{"formula": "rutile germanium dioxide", "case": "vacancy–Ga defect pair (v_O–Ga_Ge), charge 0, spin 1/2, about Cs symmetry, nucleus: Ge with 6 O at 1.88 to 1.90 Å, 3.41 Å from the atom with the most spin", "xc": "PBEsol on HSE06 geometries", "remark": "this charge is never the stable one; the isotropic part lacks core polarization", "isotropic ⁷³Ge hyperfine coupling a [MHz]": -49.4, "axial ⁷³Ge hyperfine coupling b (A∥ = a + 2b) [MHz]": -1.06}
{"formula": "zinc-blende Si0.5Ge0.5", "case": "Hg on the Si site (Hg_Si), an ordered alloy, charge 0, spin 1, about C3v symmetry, nucleus: Ge with 4 Si at 2.40 to 2.41 Å, 3.83 Å from the atom with the most spin, mean of 6 alike", "xc": "r²SCAN on HSE06 geometries", "remark": "the ground state is unsure; the isotropic part lacks core polarization", "isotropic ⁷³Ge hyperfine coupling a [MHz]": -3.51, "axial ⁷³Ge hyperfine coupling b (A∥ = a + 2b) [MHz]": -1.04}
{"formula": "diamond-cubic Ge", "sg": "Fd-3m", "case": "C on Ge's site next to N on Ge's site, at the measured lattice, charge -2, spin 1/2, about C1 symmetry, nucleus: Ge with 4 Ge at 2.45 to 2.48 Å, 4.32 Å from the atom with the most spin", "xc": "DD-PBE0 on HSE06 geometries", "remark": "probably depends on the cell's size; the isotropic part lacks core polarization", "isotropic ⁷³Ge hyperfine coupling a [MHz]": -6.20, "axial ⁷³Ge hyperfine coupling b (A∥ = a + 2b) [MHz]": -1.97}
{"formula": "sapphire (alumina)", "case": "Si–Ge defect pair (Si_Al–Ge_Al), charge -1, spin 1/2, about C3 symmetry, nucleus: Ge with 3 O at 2.04 Å, part of the defect and with the most spin", "xc": "PBEsol on HSE06 geometries", "remark": "this charge is never the stable one; the isotropic part lacks core polarization", "isotropic ⁷³Ge hyperfine coupling a [MHz]": 3.14, "axial ⁷³Ge hyperfine coupling b (A∥ = a + 2b) [MHz]": -41.8}
{"formula": "wurtzite aluminum nitride", "sg": "P63mc", "case": "Mg–Ge defect pair (Mg_Al–Ge_Al), charge -1, spin 1/2, about C1 symmetry, nucleus: Ge with 4 N at 1.90 to 2.00 Å, part of the defect and with the most spin", "xc": "HSE06", "remark": "this charge is never the stable one; the isotropic part lacks core polarization", "isotropic ⁷³Ge hyperfine coupling a [MHz]": -516, "axial ⁷³Ge hyperfine coupling b (A∥ = a + 2b) [MHz]": -9.36}
{"formula": "wurtzite gallium nitride", "sg": "P63mc", "case": "Ge–Fe defect pair (Ge_Ga–Fe_Ga), charge 0, spin 2, about C1 symmetry, nucleus: Ge with 4 N at 1.83 to 1.89 Å, part of the defect, 3.22 Å from the atom with the most spin", "xc": "PBEsol on HSE06 geometries", "remark": "the isotropic part lacks core polarization", "isotropic ⁷³Ge hyperfine coupling a [MHz]": 2.10, "axial ⁷³Ge hyperfine coupling b (A∥ = a + 2b) [MHz]": -0.07}
{"formula": "cubic diamond (carbon)", "case": "Mg–Ge defect pair (Mg_C–Ge_C), charge +1, spin 1/2, about Cs symmetry, nucleus: Ge with 4 C at 1.85 to 2.35 Å and 1 Mg at 2.25 Å, part of the defect, 2.45 Å from the atom with the most spin", "xc": "r²SCAN on HSE06 geometries", "remark": "the isotropic part lacks core polarization", "isotropic ⁷³Ge hyperfine coupling a [MHz]": 18.1, "axial ⁷³Ge hyperfine coupling b (A∥ = a + 2b) [MHz]": 1.11}
{"formula": "cubic yttrium oxide", "case": "N–Ge defect pair (N_O–Ge_Y), charge +3, spin 1/2, on the Y site with 6 O at a mean 2.28 Å, about C1 symmetry, nucleus: Ge with 4 O at 1.85 to 1.94 Å and 1 N at 1.90 Å, part of the defect, 1.9 Å from the atom with the most spin", "xc": "DD-PBE0 on HSE06 geometries", "remark": "the isotropic part lacks core polarization", "isotropic ⁷³Ge hyperfine coupling a [MHz]": 22.6, "axial ⁷³Ge hyperfine coupling b (A∥ = a + 2b) [MHz]": 0.54}